{"compound": "cubic ThPt2", "space_group": "Fd-3m, no. 227", "method": "MACE-MPA-0 (machine-learned potential)", "V/N [Å³ per atom]": 20.0}
{"compound": "tetragonal Pb4ZnSe5", "space_group": "I4/mmm, no. 139", "system": "constrained to the Pb4SnSe5 lattice", "method": "DFT-PBEsol", "average distance from each atom to its closest neighbor [Å]": 2.772, "average nearest-neighbor distance at the 6-coordinate Zn site [Å]": 2.860}